First-principles data

Task: estimate the rMS-RPBEl result for the neutral V_S defect in Ni1 P1 S1 [Pca21] (24-atom supercell, referenced to the pure elements) (remark: doubtful: it includes the strain energy of another functional's geometry).
Answer: formation energy E_f 1.52 eV

Task: estimate the r²SCAN+rVV10 result for the neutral Ge_Nb defect (6-fold site) in Ge2 Nb3 [P4/mbm] (supercell of 30 atoms, under germanium-rich conditions) (remark: doubtful: it includes the strain energy of another functional's geometry).
Answer: formation energy E_f 1.97 eV

Task: estimate the PET-MAD-S 1.6 (machine-learned potential) result for a neutral Au vacancy in YRhAu2 [P4/mmm] (32-atom cell, from the pure elements).
Answer: formation energy E_f 1.47 eV

Q: What does r²SCAN+SOC give for the neutral V_F defect (site 1 of 2) in Ag1 Cs1 F3 [Cmmm] (30-atom supercell, referenced to the pure elements)?
A: The formation energy E_f is 2.20 eV.

Q: What does vdW-DF-cx give for the neutral V_Zn defect (9-fold site) in Ga3 Sr3 Zn8 [P-1] (28-atom supercell, referenced to the pure elements) (remark: doubtful: it includes the strain energy of another functional's geometry)?
A: The formation energy E_f is 0.81 eV.

Task: estimate the PBEsol result for the neutral V_S defect (site 1 of 2) in ordered ZnS0.4Se0.2Te0.4 [Cm] (30-atom supercell, referenced to the pure elements).
Answer: formation energy E_f 3.62 eV

Task: estimate the HSE06 result for the neutral Zn_Te defect (site 1 of 2) in S5 Te2 Zn7 [Cm] (28-atom supercell, referenced to the pure elements) (remark: doubtful: it includes the strain energy of another functional's geometry).
Answer: formation energy E_f 3.74 eV

Task: estimate the HSE06 result for the neutral V_Li defect in Li1 S2 Sn1 [R-3m] (28-atom supercell, referenced to the pure elements) (remark: doubtful: it includes the strain energy of another functional's geometry).
Answer: formation energy E_f 1.79 eV

Task: estimate the HSE06 result for the neutral V_Y defect (site 1 of 2) in Al1 N6 Sc2 Y3 [C2/m] (36-atom supercell, referenced to the pure elements) (remark: doubtful: it includes the strain energy of another functional's geometry).
Answer: formation energy E_f 9.29 eV

Task: estimate the PBEsol result for a neutral Ga-on-In antisite (site 2 of 2) in InGaSb2 [R3m] (32-atom cell, from the pure elements).
Answer: formation energy E_f -0.12 eV

Q: What does r²SCAN+SOC give for the neutral Vac_V defect (site 1 of 4) in Hf1 Mo3 V8 [P3m1] (36-atom supercell, referenced to the pure elements)?
A: The formation energy E_f is 2.82 eV.

Task: estimate the r2SCAN result for a neutral C vacancy (next to 3 Ta and 2 W) in Ta3W5C3N5 [Pm] (32-atom cell, from the pure elements).
Answer: formation energy E_f 0.89 eV

Q: What does OFR2 give for the neutral V_As defect (site 3 of 5) in ordered In0.875Ga0.125P0.375As0.625 [P1] (32-atom supercell, referenced to the pure elements) (remark: doubtful: it includes the strain energy of another functional's geometry)?
A: The formation energy E_f is 2.69 eV.

Task: estimate the PBEsol result for the neutral V_Sb defect (7-fold site) in Ca1 Cu6 Sb4 [P3] (33-atom supercell, referenced to the pure elements).
Answer: formation energy E_f 0.90 eV

Q: What does rev-vdW-DF2 give for the neutral V_Ba defect (3-fold site) in Ba9 In4 N1 [P-1] (28-atom supercell, referenced to the pure elements) (remark: doubtful: it includes the strain energy of another functional's geometry)?
A: The formation energy E_f is 1.54 eV.

Q: What does r²SCAN+D3(BJ)-ATM give for the neutral V_Te defect in Cs1 La1 Te2 [R-3m] (28-atom supercell, referenced to the pure elements)?
A: The formation energy E_f is 4.46 eV.

Q: What does HSE06 give for the neutral V_Sr defect in Co1 Ru1 Si2 Sr2 [P-4m2] (24-atom supercell, referenced to the pure elements) (remark: doubtful: it includes the strain energy of another functional's geometry)?
A: The formation energy E_f is 2.32 eV.

Task: estimate the LDA result for the neutral C_i defect in As1 Cr3 [Pm-3n] (32-atom supercell, referenced to the pure elements) (remark: doubtful: it includes the strain energy of another functional's geometry).
Answer: formation energy E_f 3.44 eV

Task: estimate the MACE-MPA-0 (machine-learned potential) result for the neutral V_Nb defect (site 3 of 7) in ordered Ta0.0625Nb0.9375 [Cmmm] (supercell of 32 atoms, under niobium-rich conditions).
Answer: formation energy E_f 2.59 eV

Task: estimate the LDA result for the neutral C_i defect in C8 Nb3 Ta4 V1 [P2/m] (32-atom supercell, referenced to the pure elements) (remark: doubtful: it includes the strain energy of another functional's geometry).
Answer: formation energy E_f 3.54 eV

Task: estimate the optPBE-vdW result for the neutral N_i defect in Cr3 N6 Nb1 Ti2 [P3m1] (48-atom supercell, referenced to the pure elements) (remark: doubtful: it includes the strain energy of another functional's geometry).
Answer: formation energy E_f 4.63 eV

Q: What does HSE06 give for a neutral Li interstitial in TaSi3C4 [Amm2] (32-atom cell, from the pure elements) (remark: doubtful: it includes the strain energy of another functional's geometry)?
A: The formation energy E_f is 0.97 eV.

Task: estimate the PBEsol result for the neutral Nb_Al defect (site 3 of 6) in Al6 Nb1 Ni3 Ta2 [Cm] (36-atom supercell, referenced to the pure elements).
Answer: formation energy E_f -0.14 eV

Q: What does r2SCAN give for the neutral V_Si defect in As1 Si2 Sr5 [I4/mcm] (32-atom supercell, referenced to the pure elements)?
A: The formation energy E_f is 2.28 eV.